Computed values

Formula  Space group  Functional  Remark  Formation enthalpy [eV/atom]  experiment
Hf2BC  Amm2  r²SCAN  -  -0.53  -
InBiTe2  R-3m  r²SCAN  -  -0.29  -
CdAl2SeTe3  P1  PBEsol  -  -0.49  -
In4CdSb4S  R3m  BLYP  doubtful: it includes the strain energy of another functional's geometry  -0.25  -
In2Rb2SiGe3O12  P1  LDA  doubtful: it includes the strain energy of another functional's geometry  -2.20  -
V2MgS4O2  Cm  PBEsol  -  -1.25  -
Ca4SnN4  P-1  r²SCAN  -  -0.89  -
Ni3Co3Nb2  C222  r²SCAN+rVV10  -  -0.13  -
Sn4STe3  C2/m  r²SCAN  -  -0.28  -
CdSiP2  I-42d  LDA  doubtful: it includes the strain energy of another functional's geometry  -0.20  formation enthalpy -108.8 kJ/mol, or -0.2819 eV/atom
In3P2As  Cm  SCAN  doubtful: it includes the strain energy of another functional's geometry  -0.32  -
Al2GaAs3  Immm  PBEsol  -  -0.17  -